We ran AMSET without the carriers' screening of phonons (r2SCAN's bands fitted to HSE06's, with spin-orbit coupling) on tetragonal BeAg2SiTe4 (I-4, tetragonal) and found that its share of polar phonons in the pure crystal's scattering of holes at 900 K is 90 %, its ratio of the best axis's peak power factor with holes at 900 K by AMSET to the worst axis's at that doping is 1.2, its peak power factor with holes at 900 K by AMSET along the best axis is 22.3 μW/(cm K²), its conductivity with 10¹⁹ holes per cm³ at 900 K by AMSET is 42 S/cm and its mobility with 10¹⁹ holes per cm³ at 900 K by AMSET is 26 cm²/(V s).
When monoclinic IrCa2TlO6 (C2/m, monoclinic) is calculated with DFT-r2SCAN, the largest atomic moment is 0.77 μB, the magnetisation is 0.00 T and the lead of parallel spins over the best other order is -18 meV per magnetic atom.
When Mn3Fe4(PO4)6 (P-1) is calculated with r2SCAN+U, the density is 3.63 g/cm³.
We ran DFT-r2SCAN on cubic Mo2SrBaO6 (Fm-3m, cubic) and found that its density is 6.54 g/cm³, its energy above competing phases is 5 meV/atom, its cohesive energy is 5.85 eV/atom and its states at Fermi level is 0.29 per eV per atom.
When monoclinic CrP2O7 (P21/c, monoclinic) (temperature: 300) is calculated with Boltzmann equation in r2SCAN+U (remark: without scattering by spins), the mean lattice thermal conductivity at 300 K by the Boltzmann equation in r2SCAN+U is 4.16 W/(m K).
We ran DFT-r2SCAN on hexagonal NbNaS2 (P63/mmc, hexagonal) and found that its electronic permittivity by r2SCAN is 10.60.
We ran DFT-HSE06 on monoclinic Cs2SiSe4 (C2/m, monoclinic) and found that its calculated least direct gap is 2.90 eV.
When 9R-BaGeO3 is calculated with DFT-r2SCAN, the net magnetic moment is 0.0 μB per atom.